DFT results

Formula; Space group; System; Functional; Remark; Result
Ga7N2P2As3; P1, No. 1; C substituting for N (site 2 of 2), sublattice concentration 1/4; GGA-PBEsol; -; calculated E_gap (HOMO-LUMO) 0.000 eV
TiRuFeAl(1 1 0) slab; F-43m, No. 216; slab thickness = 6.3 Å; LDA; -; "DOS near E_F (about ±0.2 eV) 0.990 states/eV per atom; spin polarization near the Fermi level -36.75 %; largest on-site spin moment 1.702 Bohr magnetons"
LaCu2InO4(11-20) slab; P-3m1, No. 164; slab thickness = 9.0 Å; HSE12s+SOC; doubtful: it includes the strain energy of another functional's geometry; surface formation energy 0.55 J/m²
CaIn2SnTe4; P2/m, No. 10; Mg substituting for In (site 2 of 2), sublattice concentration 1/8; r²SCAN; -; "cell parameter a 7.705 Å; b 4.421 Å; lattice parameter c 7.786 Å; avg. dopant–NN distance (6 neighbors) 3.041 Å; change in cell volume per atom -0.815 %"
SrCaGe; P-62m; (10-10) surface, 20.8 Å film; r²SCAN; -; "mean nearest-neighbor separation 3.115 Å; film thickness t from the outermost nuclear positions 20.52 Å; shortest interatomic contact 2.891 Å"
Fr2HCl; R-3m, No. 166; -; HSEsol; -; calculated band-gap energy 3.53 eV
PbMn2Cl6(11-20) slab; P-31m, No. 162; slab thickness = 9.7 Å; LDA; -; largest on-site spin moment 4.777 Bohr magnetons
NiAl4(1 1 0) slab; I4/mmm, No. 139; slab thickness = 5.9 Å; optB86b-vdW; doubtful: it includes the strain energy of another functional's geometry; surface formation energy 1.43 J/m²
Hf3Ti2Ge3; P6_3/mcm, No. 193; Pb substituting for Ge, sublattice concentration 1/12; r²SCAN; -; "cell parameter a 7.849 Å; lattice parameter c 5.363 Å; avg. dopant–NN distance (11 neighbors) 2.922 Å; change in cell volume per atom 1.809 %"
SrCoGe2; R-3m, No. 166; -; PBEsol+DMFT; -; "largest paramagnetic-state d-shell local moment at long times 0.294 Bohr magnetons; highest instantaneous on-site magnetic moment of the d electrons 1.373 Bohr magnetons; mass enhancement factor 1.438"
Ta2Te2Se; Pm; -; GGA-PBEsol; -; "mean nearest-neighbor separation 2.677 Å; b 3.453 Å; mean bond length at the Se site for 3-fold coordination 2.616 Å; mean bond length at the Te site for 3-fold coordination 2.783 Å"
La2TaNbO8; C2; N substituting for O (site 1 of 4), 1 in 16; MACE-MPA-0 (machine-learned potential); -; ΔE_sub 4.22 eV
Sc3TeSe; P21/m; -; r²SCAN; -; "cell parameter a 6.419 Å; b 3.901 Å; lattice parameter c 9.076 Å; density 5.003 g/cc; mean nearest-neighbor separation 2.808 Å; conventional unit cell angle β 94.18 deg"
Y2Pd2Cu3; C2/m; (110) surface, 7.7 Å film; LDA; -; work function 3.16 eV
MgSc2Pd4Sn(11-20) slab; R-3m, No. 166; slab thickness = 9.1 Å; r²SCAN; -; DOS near E_F (about ±0.2 eV) 0.469 states/eV per atom
Sc8CN3S3; R-3m, No. 166; neutral vacant S site, cell size N_atoms = 30; HSE06; -; DOS near E_F (about ±0.4 eV) 0.316 states/eV per atom